oxo-transfer reaction Ir(CH2CHCH2)(CO)2 + N2O → IrO(CH2CHCH2)(CO)2 + N2 in the gas phase | CCSD(T)//ωB97X-D3(BJ) (remark: the same calculation in ωB97M-V missed its lab check on transition metals' reaction enthalpies) | reaction enthalpy at 298 K: -84.5 kJ/mol
gas-phase oxidative-addition pathway from Ru(CO)4 + HF to RuHF(CO)4 | CCSD(T)//ωB97X-D3(BJ) (remark: the same calculation in ωB97M-V missed its lab check on transition metals' reaction enthalpies) | reaction enthalpy at 298 K: -59.1 kJ/mol
the gas-phase ligand exchange PtH2F4 + SiH4 → PtH3F3 + SiH3F | ωB97M-V//ωB97X-D3(BJ) (remark: not checked against measurements; a species has a lower, rearranged form; strong spin-orbit coupling is left out) | reaction enthalpy at 298 K: 134.7 kJ/mol | Gibbs energy of reaction at 100 °C and 1 bar: 125.0 kJ/mol | Gibbs energy of reaction at 200 °C and 1 bar: 122.5 kJ/mol | Gibbs energy of reaction at 300 °C and 1 bar: 120.1 kJ/mol | Gibbs energy of reaction at 400 °C and 1 bar: 117.6 kJ/mol
abstraction reaction SiH3N(CH3)2 + Br → SiH2N(CH3)2 + HBr in the gas phase | PBE0-D3(BJ)//ωB97X-D3(BJ) | reaction enthalpy at 298 K: -5.4 kJ/mol
gas-phase ligand exchange Rh(acac)(cod) + SiH2Cl2 → RhH(cod) + SiHCl2OC(CH3)(CHC(CH3)(O)), acac: acetylacetonate, cod: 1,5-cyclooctadiene | ωB97M-V//ωB97X-D3(BJ) (remark: not checked against measurements) | reaction enthalpy at 298 K: 102.8 kJ/mol | Gibbs energy of reaction at 100 °C and 1 bar: 94.6 kJ/mol | Gibbs energy of reaction at 200 °C and 1 bar: 92.0 kJ/mol | Gibbs energy of reaction at 300 °C and 1 bar: 89.3 kJ/mol | Gibbs energy of reaction at 400 °C and 1 bar: 86.5 kJ/mol
the gas-phase protolysis TiCl4 + CH3SH → Ti(CH3S)Cl3 + HCl | PW6B95-D3(BJ)//ωB97X-D3(BJ) (remark: the same calculation in ωB97M-V missed its lab check on transition metals' reaction enthalpies) | reaction enthalpy at 298 K: 40.9 kJ/mol
protonolysis reaction BBr3(g) + CH3C(O)OH(g) → BBr2OC(CH3)(O)(g) + HBr(g) | PBE0-D3(BJ)//ωB97X-D3(BJ) | reaction enthalpy at 298 K: -21.1 kJ/mol
protonolysis reaction Ta(OH)2Br3(g) + H2O(g) → Ta(OH)3Br2(g) + HBr(g) | CCSD(T)//ωB97X-D3(BJ) (remark: the same calculation in ωB97M-V missed its lab check on transition metals' reaction enthalpies) | reaction enthalpy at 298 K: 0.8 kJ/mol
gas-phase abstraction ScCp2Cl + H → ScCp2 + HCl | r²SCAN-D4//ωB97X-D3(BJ) (remark: the same calculation in ωB97M-V missed its lab check on transition metals' reaction enthalpies) | reaction enthalpy at 298 K: 62.1 kJ/mol
protonolysis reaction PtF5I(g) + HI(g) → PtF4I2(g) + HF(g) | PBE0-D3(BJ)//ωB97X-D3(BJ) (remark: the same calculation in ωB97M-V missed its lab check on transition metals' reaction enthalpies; strong spin-orbit coupling is left out) | reaction enthalpy at 298 K: -140.9 kJ/mol
ligand-exchange pathway from HfH3(CH3O) + AlH3 to HfH4 + AlH2(CH3O) in the gas phase | PW6B95-D3(BJ)//ωB97X-D3(BJ) (remark: not checked against measurements) | reaction enthalpy at 298 K: 88.0 kJ/mol
the gas-phase oxidative addition Mo(EtCp)2 + H2 → MoH2(EtCp)2 | PBE0-D3(BJ)//ωB97X-D3(BJ) (remark: the same calculation in ωB97M-V missed its lab check on transition metals' reaction enthalpies) | reaction enthalpy at 298 K: -112.7 kJ/mol